First-principles data

Compound; Symmetry; Theory; Bulk modulus [GPa]
SrLaPt2Zn2; P-3m1; PBEsol; 72
ordered SrZn0.5Cd0.5OTe; Cm, No. 8; MACE-MPA-0+D3(BJ) (machine-learned potential); 44
LaNi2BiC; Cmcm; PBEsol; 98
Mg2SnTe3; P-3m1, No. 164; PET-OMat-S (machine-learned potential); 43